CCSD(T)//ωB97X-D3(BJ) run on gas-phase dissociative electron attachment e⁻ + Sn(OH)(Me-amd) → Sn(Me-amd)⁻ (rearranged) + OH, Me-amd: N,N'-dimethylacetamidinato (remark: not checked against measurements; a ground state's spin is unsure) finished: thermochemical onset at 0 K = 3.86 eV
ωB97M-V//ωB97X-D3(BJ) run on e⁻ + Pt(NH2)(acetylacetonate) → Pt(NH2) + rearranged acetylacetonate⁺ + 2 e⁻ in the gas phase, acac: acetylacetonato (remark: not checked against measurements) finished: thermochemical onset at 0 K = 11.79 eV
PBE0-D3(BJ)//ωB97X-D3(BJ) run on gas-phase ion-pair formation e⁻ + MgCp(OSiMe3) → Mg(OSiMe3)⁺ (rearranged) + Cp⁻ + e⁻ (remark: not checked against measurements) finished: thermochemical onset at 0 K = 8.77 eV
ωB97M-V//ωB97X-D3(BJ) run on gas-phase dissociative ionization e⁻ + PdCl2(tmeda) → PdCl2⁺ + tmeda + 2 e⁻, tmeda: tetramethylethylenediamine (remark: not checked against measurements) finished: thermochemical onset at 0 K = 13.81 eV
B2GP-PLYP-D3(BJ)//ωB97X-D3(BJ) run on gas-phase dissociative electron attachment e⁻ + Ru(CO)3(NCMe) → Ru(CO)2(NCMe)⁻ + CO, NCMe: acetonitrile (remark: not checked against measurements) finished: thermochemical onset at 0 K = 0.37 eV
B2GP-PLYP-D3(BJ)//ωB97X-D3(BJ) run on gas-phase ion-pair formation e⁻ + P(OH)(OiPr)2 → P(OH)(OiPr)⁺ + OiPr⁻ + e⁻ (remark: not checked against measurements) finished: thermochemical onset at 0 K = 8.69 eV
r²SCAN-D4//ωB97X-D3(BJ) run on the gas-phase dissociative ionization e⁻ + GeMe3(NiPr2) → GeMe2(NiPr2) + CH3⁺ + 2 e⁻ (remark: not checked against measurements) finished: thermochemical onset at 0 K = 13.09 eV
ωB97M-V//ωB97X-D3(BJ) run on gas-phase dissociative ionization e⁻ + YCl3(py) → YCl2(py) + Cl⁺ + 2 e⁻, py: pyridine (remark: not checked against measurements) finished: thermochemical onset at 0 K = 18.21 eV